WMn2AlB4 (Pmmm)
functional: PBEsol
density of states N(E) averaged over approximately EF ± 0.2 eV: 0.441 states/eV per atom
spin polarization near the Fermi level: 18.33 %
maximum spin magnetic moment on a single atom: 1.206 Bohr magnetons
E_MAE (easy axis > 0): 0.018 meV per atom
uniaxial magnetocrystalline anisotropy constant Ku (positive for easy axis): 0.313 MJ/m³
orbital magnetic moment μL of the most magnetic species: 0.001 Bohr magnetons